Task: estimate the r2SCAN meta-GGA result for tetragonal lutetium pyrogermanate.
Answer: highest polar longitudinal optical phonon frequency 912 1/cm

Q: What does r2SCAN and r2SCAN+rVV10 give for sulvanite-type copper tantalum telluride?
A: The highest polar longitudinal optical phonon frequency is 228 1/cm.

Task: estimate the r2SCAN meta-GGA result for La6Al2GeS14 (space group P3).
Answer: highest polar longitudinal optical phonon frequency 495 1/cm

Q: What does r2SCAN+U and HSE06 give for Cr2Ti4O11 (space group P-1)?
A: The highest polar longitudinal optical phonon frequency is 827 1/cm.

Task: estimate the r2SCAN+U and HSE06 result for AgCuCrF6 (space group C2/c).
Answer: highest polar longitudinal optical phonon frequency 619 1/cm

Q: What does r2SCAN meta-GGA give for niobium oxytrifluoride (NbOF3) (space group P212121)?
A: The highest polar longitudinal optical phonon frequency is 1008 1/cm.

Task: estimate the r2SCAN and HSE06 result for NiAlCr4S8 (space group F-43m).
Answer: highest polar longitudinal optical phonon frequency 445 1/cm

Q: What does r2SCAN+U and HSE06 give for Mn3WO6 (space group R-3)?
A: The highest polar longitudinal optical phonon frequency is 744 1/cm.

Task: estimate the r2SCAN and r2SCAN+rVV10 result for MgCd7Te8 (space group F-43m).
Answer: highest polar longitudinal optical phonon frequency 256 1/cm

Task: estimate the r2SCAN and r2SCAN+rVV10 result for SrCaZnSb2 (space group Cmc21).
Answer: highest polar longitudinal optical phonon frequency 243 1/cm

Task: estimate the r2SCAN meta-GGA result for BaTe2O6 (space group Cmcm).
Answer: highest polar longitudinal optical phonon frequency 800 1/cm

Q: What does r2SCAN meta-GGA give for BaGaGeH (space group P3m1)?
A: The highest polar longitudinal optical phonon frequency is 1286 1/cm.